r²SCAN+rVV10 predicts that a free-standing (001) film of 6 cation layers cut from polar orthorhombic (Pca21) Hf0.5Zr0.5O2 (polar axis c, Hf and Zr in alternate planes, at +3% biaxial strain, bare, faces named by its polarization as cut) (remark: not checked against measurements; the film left that phase as it relaxed, and what it became depends on the search) has a mean M–(μ_2-O) bond distance on the face with positive bound charge of 1.97 angstrom, a mean Bader charge of 2-coordinate oxygen at the positively polarised face of -1.21 e, a mean M–(μ_4-O) bond distance on the face with positive bound charge of 2.26 angstrom and a mean Bader charge of 4-coordinate oxygen at the positively polarised face of -1.39 e.
r²SCAN+rVV10 predicts that a free-standing (100) film of 4 cation layers cut from non-polar orthorhombic (Pbcn) ZrO2 (indexed on a 5.0 × 5.6 × 5.2 Å cell, bare) (remark: not checked against measurements; the Pbcn crystal isn't quite a minimum; the film left that phase as it relaxed, and what it became depends on the search) has a ⟨M–O⟩ bond length of 2-coordinated surface O atoms of 1.98 angstrom, a mean Bader charge of 2-coordinate oxygen at the surface of -1.21 e, a ⟨M–O⟩ bond length of 4-coordinated surface O atoms of 2.30 angstrom and a mean Bader charge of 4-coordinate oxygen at the surface of -1.38 e.